formula  space group  case  functional  remark  result
AuCu$_{7}$Sn$_{8}$  P-3m1, No. 164  neutral point defect V$_{Sn}$ (site 3 of 4), 48-atom cell  r2SCAN  -  density of states within about 0.4 eV of the Fermi level 0.326 states/eV per atom
NbCoNiAl  F-43m, No. 216  neutral point defect Al$_{Ni}$, 32-atom cell  optB88-vdW  -  density of states within about 0.4 eV of the Fermi level 0.891 states/eV per atom; spin polarisation near the Fermi level -8.88 %; net spin moment of the cell 2.99 μB; largest spin moment on one atom 0.288 μB
Fe$_{5}$Sn  P-3m1, No. 164  neutral point defect Sn$_{Fe}$ (next to 12 Fe and 2 Sn), 36-atom cell  PBEsol  -  density of states within about 0.4 eV of the Fermi level 0.768 states/eV per atom; spin polarisation near the Fermi level -19.09 %; net spin moment of the cell 63.53 μB; largest spin moment on one atom 2.477 μB
Fe$_{5}$Co$_{3}$B$_{8}$  Pmm2, No. 25  point defect Mn$_{Fe}$ (site 2 of 5), 20% Mn  HSE06  -  density of states within about 0.4 eV of the Fermi level 0.232 states/eV per atom; spin polarisation near the Fermi level -11.65 %; net spin moment of the cell 12.69 μB; largest spin moment on one atom 2.880 μB
tetragonal rutile vanadium dioxide  -  -  AM05  -  density of states within about 0.4 eV of the Fermi level 0.569 states/eV per atom; spin polarisation near the Fermi level 72.31 %; largest spin moment on one atom 0.992 μB
In$_{3}$BiTe$_{4}$  Pmmn, No. 59  point defect Mg$_{In}$ (site 2 of 2), 1 in 12  r2SCAN  -  density of states within about 0.4 eV of the Fermi level 0.406 states/eV per atom
Ru2B3  P63/mmc  -  r2SCAN+SOC  -  density of states within about 0.4 eV of the Fermi level 0.194 states/eV per atom
ZrMnZn$_{4}$  F-43m, No. 216  neutral point defect Mn$_{Zn}$, 24-atom cell  PBEsol  -  density of states within about 0.4 eV of the Fermi level 0.540 states/eV per atom; spin polarisation near the Fermi level -76.75 %; net spin moment of the cell 8.997 μB; largest spin moment on one atom 2.715 μB
BaCaCuBiO$_{5}$  P4mm, No. 99  -  SCAN+rVV10  doubtful  density of states within about 0.4 eV of the Fermi level 0.199 states/eV per atom
MgRuNiGa  F-43m, No. 216  -  LDA  -  density of states within about 0.4 eV of the Fermi level 0.469 states/eV per atom
ZrTi$_{2}$Mo  P4/mmm, No. 123  -  HSE06  -  density of states within about 0.4 eV of the Fermi level 1.103 states/eV per atom
CoPt$_{3}$Ni$_{4}$  Cm, No. 8  -  PBEsol  -  density of states within about 0.4 eV of the Fermi level 1.351 states/eV per atom; spin polarisation near the Fermi level -48.89 %; largest spin moment on one atom 1.896 μB
La2Pt3InSi4  P-4m2  neutral La vacancy, 30-atom cell  r2SCAN  -  density of states within about 0.4 eV of the Fermi level 0.332 states/eV per atom
Mg$_{2}$LaPt  Cmcm, No. 63  -  PBEsol  -  density of states within about 0.4 eV of the Fermi level 0.572 states/eV per atom; shear modulus (Hill average) 31.36 GPa; Young's modulus (Hill average) 81.20 GPa; highest zone-centre vibration of the computed cell 257.1 cm⁻¹; Poisson's ratio (Hill average) 0.295; longitudinal speed of sound in a polycrystal 3.935 km/s
ordered Hf$_{2}$Se$_{0.5}$S$_{0.5}$  P-6m2, No. 187  point defect Zr$_{Hf}$ (3-fold site), 1 in 16  HSEsol  -  density of states within about 0.4 eV of the Fermi level 0.371 states/eV per atom
Ti$_{4}$C$_{3}$O  Cmmm, No. 65  -  HSEsol  -  density of states within about 0.4 eV of the Fermi level 0.245 states/eV per atom
YPt$_{4}$GaAl$_{2}$  R-3m, No. 166  -  r2SCAN  -  density of states within about 0.4 eV of the Fermi level 0.233 states/eV per atom
Zr$_{6}$CuSb$_{2}$  P-62m, No. 189  -  r2SCAN+SOC  -  density of states within about 0.4 eV of the Fermi level 0.759 states/eV per atom
Pd$_{5}$AuIn$_{2}$  I4/mmm, No. 139  -  WC  doubtful  density of states within about 0.4 eV of the Fermi level 0.538 states/eV per atom
CaCuP  P63/mmc  Ge substituting for P, 12.5% Ge  LDA  doubtful: the average over energy may be far from the value at the Fermi level itself, and can even change the other way  density of states within about 0.4 eV of the Fermi level 0.156 states/eV per atom
ordered ZrW$_{0.5}$Mo$_{0.5}$S$_{4}$  Pmm2, No. 25  neutral point defect V$_{S}$ (next to 1 W and 2 Zr), 24-atom cell  r2SCAN+D3(BJ)  -  density of states within about 0.4 eV of the Fermi level 0.437 states/eV per atom
Ir$_{5}$Co  Pm, No. 6  -  PBEsol  -  density of states within about 0.4 eV of the Fermi level 1.263 states/eV per atom; spin polarisation near the Fermi level 0.02 %; largest spin moment on one atom 1.457 μB
Ga4Fe4N  I4/mmm  -  OFR2  -  density of states within about 0.4 eV of the Fermi level 0.820 states/eV per atom; spin polarisation near the Fermi level -34.16 %; largest spin moment on one atom 1.806 μB
ordered Hf$_{1.5}$Zr$_{0.5}$Mn  P4/mmm, No. 123  neutral point defect V$_{Hf}$ (4-fold site), 24-atom cell  r2SCAN  -  density of states within about 0.4 eV of the Fermi level 0.900 states/eV per atom; spin polarisation near the Fermi level -6.03 %; net spin moment of the cell 21.07 μB; largest spin moment on one atom 3.226 μB